- In4Au3AgO8 [Imm2, orthorhombic]: MACE-MPA-0 (machine-learned potential) shear modulus (Hill average) 35.74 GPa, Young's modulus (Hill average) 96.32 GPa, Poisson's ratio (Hill average) 0.347, longitudinal speed of sound in a polycrystal 4.225 km/s, transverse speed of sound in a polycrystal 2.043 km/s, elastic Debye temperature 273.7 K
- W6VTa [Cmmm, orthorhombic]: HSE shear modulus (Hill average) 133.4 GPa, Young's modulus (Hill average) 348.6 GPa, Poisson's ratio (Hill average) 0.306, longitudinal speed of sound in a polycrystal 5.204 km/s, transverse speed of sound in a polycrystal 2.749 km/s, elastic Debye temperature 365.5 K
- Lu4Sb3Se [Pmm2, orthorhombic]: PET-OMat-S (machine-learned potential) shear modulus (Hill average) 39.00 GPa, Young's modulus (Hill average) 96.24 GPa, Poisson's ratio (Hill average) 0.234, longitudinal speed of sound in a polycrystal 3.624 km/s, transverse speed of sound in a polycrystal 2.136 km/s, elastic Debye temperature 232.7 K
- Pt2Mo3W3 [P-4m2, tetragonal]: PET-OMat-S (machine-learned potential) shear modulus (Hill average) 94.44 GPa, Young's modulus (Hill average) 252.8 GPa, elastic constant C11 318.0 GPa, elastic constant C12 231.9 GPa, elastic constant C13 232.0 GPa, elastic constant C33 319.5 GPa
- LuHOSe [P21/m]: r²SCAN shear modulus (Hill average) 34.78 GPa, Young's modulus (Hill average) 90.39 GPa, Poisson's ratio (Hill average) 0.299, longitudinal speed of sound in a polycrystal 4.144 km/s, transverse speed of sound in a polycrystal 2.218 km/s
- HgSrS2O8 [R-3, rhombohedral]: GGA-PBEsol shear modulus (Hill average) 19.23 GPa, Young's modulus (Hill average) 52.21 GPa, elastic constant C11 100.5 GPa, elastic constant C12 55.31 GPa, elastic constant C13 46.12 GPa
- SnPbTi4 [P-6m2, hexagonal]: SevenNet-0 (machine-learned potential) shear modulus (Hill average) 22.36 GPa, Young's modulus (Hill average) 62.64 GPa, elastic constant C11 153.2 GPa, elastic constant C12 110.0 GPa, elastic constant C13 60.00 GPa, elastic constant C33 180.9 GPa
- Ne [Fm-3m, cubic]: rVV10 shear modulus (Hill average) 1.71 GPa, Young's modulus (Hill average) 4.45 GPa, elastic constant C11 4.91 GPa, elastic constant C12 3.12 GPa, elastic constant C44 2.63 GPa
- Co7W [I4/mmm, tetragonal]: PET-OMat-S (machine-learned potential) shear modulus (Hill average) 109.5 GPa, Young's modulus (Hill average) 275.6 GPa, elastic constant C11 283.2 GPa, elastic constant C12 149.0 GPa, elastic constant C13 146.6 GPa, elastic constant C33 262.9 GPa
- BaP2HfO6 [R-3m, rhombohedral], in the BaB2HfO6 lattice: GGA-PBEsol (remark: doubtful: a control may not isolate what it is meant to, or may not be quite as described) shear modulus (Hill average) 36.04 GPa, Young's modulus (Hill average) 97.59 GPa
- Zn3MgS2Se2 [Cmm2, orthorhombic]: MACE-MPA-0 (machine-learned potential) shear modulus (Hill average) 25.59 GPa, Young's modulus (Hill average) 67.07 GPa, Poisson's ratio (Hill average) 0.311, longitudinal speed of sound in a polycrystal 4.800 km/s, transverse speed of sound in a polycrystal 2.516 km/s, elastic Debye temperature 295.8 K
- Bi3CuO6 [P2/m, monoclinic]: MACE-MPA-0 (machine-learned potential) shear modulus (Hill average) 27.66 GPa, Young's modulus (Hill average) 74.62 GPa, Poisson's ratio (Hill average) 0.349, longitudinal speed of sound in a polycrystal 3.720 km/s, transverse speed of sound in a polycrystal 1.793 km/s, elastic Debye temperature 242.4 K
- MgCs2ClI3 [Immm, orthorhombic]: GGA-PBEsol shear modulus (Hill average) 5.78 GPa, Young's modulus (Hill average) 15.45 GPa, Poisson's ratio (Hill average) 0.335, longitudinal speed of sound in a polycrystal 2.365 km/s, transverse speed of sound in a polycrystal 1.177 km/s
- CuCo3N [Pm-3m, cubic]: DFT-LDA (remark: doubtful) shear modulus (Hill average) 107.2 GPa, Young's modulus (Hill average) 281.4 GPa, elastic constant C11 450.7 GPa, elastic constant C12 149.9 GPa, elastic constant C44 85.21 GPa, Poisson's ratio (Hill average) 0.313
- Nb3CrC2N2 [P3m1]: PET-OMat-S (machine-learned potential) shear modulus (Hill average) 99.70 GPa, Young's modulus (Hill average) 264.6 GPa, elastic constant C11 452.8 GPa, elastic constant C12 168.0 GPa, elastic constant C13 141.8 GPa, elastic constant C33 485.7 GPa
- TiBi2CaO6 [R3, rhombohedral]: SevenNet-0 (machine-learned potential) shear modulus (Hill average) 29.13 GPa, Young's modulus (Hill average) 77.09 GPa, elastic constant C11 147.7 GPa, elastic constant C12 94.43 GPa, elastic constant C13 34.74 GPa, elastic constant C33 85.65 GPa
- AuScLu2O6 [P-1, triclinic]: SevenNet-0 (machine-learned potential) shear modulus (Hill average) 66.45 GPa, Young's modulus (Hill average) 173.8 GPa, Poisson's ratio (Hill average) 0.308, longitudinal speed of sound in a polycrystal 5.133 km/s, transverse speed of sound in a polycrystal 2.705 km/s, elastic Debye temperature 387.2 K
- AlGaIn2O6 [Cm, monoclinic]: GGA-PBEsol shear modulus (Hill average) 57.73 GPa, Young's modulus (Hill average) 150.2 GPa, Poisson's ratio (Hill average) 0.300, longitudinal speed of sound in a polycrystal 5.788 km/s, transverse speed of sound in a polycrystal 3.091 km/s
- Ti2PtCuCo2Si6 [Pm, monoclinic]: MACE-MPA-0 (machine-learned potential) shear modulus (Hill average) 39.64 GPa, Young's modulus (Hill average) 106.5 GPa, Poisson's ratio (Hill average) 0.343, longitudinal speed of sound in a polycrystal 5.313 km/s, transverse speed of sound in a polycrystal 2.600 km/s, elastic Debye temperature 351.6 K
- Sn2CoAg5 [R3m, rhombohedral]: PET-OMat-S (machine-learned potential) shear modulus (Hill average) 12.53 GPa, Young's modulus (Hill average) 35.70 GPa, elastic constant C11 119.4 GPa, elastic constant C12 71.15 GPa, elastic constant C13 51.23 GPa, elastic constant C33 128.7 GPa
- ZrPt3O [Pm-3m, cubic], in the Ti3ZrO lattice: r²SCAN shear modulus (Hill average) 34.10 GPa, Young's modulus (Hill average) 97.38 GPa, elastic constant C11 389.2 GPa, elastic constant C12 143.4 GPa, elastic constant C44 8.69 GPa, Poisson's ratio (Hill average) 0.428
- InRh2Fe [P4/mmm, tetragonal]: PET-OMat-S (machine-learned potential) shear modulus (Hill average) 59.42 GPa, Young's modulus (Hill average) 159.7 GPa, elastic constant C11 220.6 GPa, elastic constant C12 146.3 GPa, elastic constant C13 148.9 GPa, elastic constant C33 202.0 GPa
- CuEu2H6 [P-3m1, trigonal]: MACE-MPA-0 (machine-learned potential) shear modulus (Hill average) 43.55 GPa, Young's modulus (Hill average) 106.1 GPa, elastic constant C11 111.1 GPa, elastic constant C12 37.23 GPa, elastic constant C13 33.18 GPa, elastic constant C33 137.3 GPa
- GaZnCu2Te4 [Aem2, orthorhombic]: MACE-MPA-0 (machine-learned potential) shear modulus (Hill average) 17.88 GPa, Young's modulus (Hill average) 47.41 GPa, highest zone-centre vibration of the computed cell 194.3 cm⁻¹, energy relative to the I-42m order 11.35 meV/atom, Poisson's ratio (Hill average) 0.325, longitudinal speed of sound in a polycrystal 3.487 km/s
- Au8Pt3 [C2/m, monoclinic]: SevenNet-0 (machine-learned potential) shear modulus (Hill average) 18.65 GPa, Young's modulus (Hill average) 53.93 GPa, Poisson's ratio (Hill average) 0.446, longitudinal speed of sound in a polycrystal 3.179 km/s, transverse speed of sound in a polycrystal 0.997 km/s, elastic Debye temperature 130.5 K
- CdGeP2 chalcopyrite: r²SCAN shear modulus (Hill average) 39.20 GPa, Young's modulus (Hill average) 100.0 GPa, elastic constant C11 113.4 GPa, elastic constant C12 53.94 GPa, elastic constant C13 58.55 GPa
- CdZn3S4 [P-4m2]: MACE-MPA-0 (machine-learned potential) shear modulus (Hill average) 26.29 GPa, Young's modulus (Hill average) 69.53 GPa, elastic constant C11 109.3 GPa, elastic constant C12 28.80 GPa, elastic constant C13 55.52 GPa, elastic constant C33 88.17 GPa
- Bi2Sn3Se6 [P-31m, trigonal]: PET-MAD-S 1.6 (machine-learned potential) shear modulus (Hill average) 20.67 GPa, Young's modulus (Hill average) 52.87 GPa, Poisson's ratio (Hill average) 0.279, longitudinal speed of sound in a polycrystal 3.253 km/s, transverse speed of sound in a polycrystal 1.800 km/s, elastic Debye temperature 193.2 K
- CAtN [R3m, rhombohedral]: DFT-LDA shear modulus (Hill average) 12.47 GPa, Young's modulus (Hill average) 31.26 GPa, elastic constant C11 12.24 GPa, elastic constant C12 4.77 GPa, elastic constant C13 1.36 GPa
- TaW3 [Immm]: EAM (force field) shear modulus (Hill average) 130.2 GPa, Young's modulus (Hill average) 337.2 GPa, Poisson's ratio (Hill average) 0.295, longitudinal speed of sound in a polycrystal 4.898 km/s, transverse speed of sound in a polycrystal 2.642 km/s, elastic Debye temperature 346.3 K
- Sn2Ge7Si [Cm, monoclinic]: PET-OMAD-S (machine-learned potential) shear modulus (Hill average) 31.70 GPa, Young's modulus (Hill average) 80.64 GPa, Poisson's ratio (Hill average) 0.272, Vickers hardness (empirical estimate) 4.787 GPa, longitudinal speed of sound in a polycrystal 4.400 km/s, transverse speed of sound in a polycrystal 2.463 km/s
- Pb4CdZnSr4O2S12 [P-4, tetragonal]: r²SCAN shear modulus (Hill average) 18.02 GPa, Young's modulus (Hill average) 47.11 GPa, elastic constant C11 65.38 GPa, elastic constant C12 33.33 GPa, elastic constant C13 22.85 GPa